We ran r²SCAN on BaMg5Pd2 [Immm] and found that its elastic modulus c11 is 59.7 GPa, its elastic modulus c12 is 34.2 GPa, its elastic modulus c13 is 28.5 GPa, its elastic modulus c22 is 79.6 GPa, its elastic modulus c23 is 30.0 GPa and its elastic modulus c33 is 57.0 GPa.